{"formula": "InAl3Sb2As2", "sg": "Cm, No. 8", "xc": "HSE06", "computed Eg [eV]": 0.6}
{"formula": "Ta5Ru", "sg": "C2/m, No. 12", "case": "-3% uniaxial deformation along [010]", "xc": "r2SCAN", "computed Eg [eV]": 0.0}
{"formula": "Y4Ti4Si3Ge", "sg": "I4mm, No. 107", "xc": "HSE06", "computed Eg [eV]": 0.0}
{"formula": "Ca3PN3", "sg": "P4/mmm", "xc": "HSEsol", "computed Eg [eV]": 0.0}
{"formula": "ScZrP2", "sg": "R-3m, No. 166", "xc": "HSE06", "computed Eg [eV]": 0.0}
{"formula": "ordered Sn0.25Ge0.75", "sg": "P-4m2, No. 115", "case": "(001) plane strained biaxially by -0.5%", "xc": "HSE06", "computed Eg [eV]": 0.0}
{"formula": "YScO4", "sg": "Cm", "case": "at 9 GPa", "xc": "M06-SX", "computed Eg [eV]": 6.0}
{"formula": "BaPdCuGa", "sg": "R3m, No. 160", "case": "(0001) plane strained biaxially by +3%", "xc": "HSE06", "computed Eg [eV]": 0.0}
{"formula": "Ti3Cu4", "sg": "I4/mmm", "case": "+1% uniaxial strain along [001], other dimensions held", "xc": "r2SCAN", "computed Eg [eV]": 0.0}
{"formula": "As4O2S2TeSe", "sg": "Cm, No. 8", "xc": "rVV10", "computed Eg [eV]": 0.8}
{"formula": "Ba5SrB2P2O6", "sg": "P-6m2, No. 187", "xc": "HSE06", "computed Eg [eV]": 2.6}
{"formula": "Sc2CuSi2", "sg": "P4/mbm, No. 127", "case": "same cell size and shape as Sc2AgSi2", "xc": "HSE06", "computed Eg [eV]": 0.0}
{"formula": "Ca3IrAl3Si2", "sg": "P-62m, No. 189", "xc": "HSEsol+SOC", "computed Eg [eV]": 0.0}
{"formula": "Pd5In", "sg": "P-6m2, No. 187", "xc": "r2SCAN", "computed Eg [eV]": 0.0}
{"formula": "Al4BAs3Sb2", "sg": "R3m, No. 160", "case": "at p = 0.5 GPa", "xc": "r2SCAN", "computed Eg [eV]": 0.0}
{"formula": "InGaSTe2", "sg": "Cc, No. 9", "case": "(001) plane strained biaxially by -0.5%", "xc": "HSE06", "computed Eg [eV]": 2.1}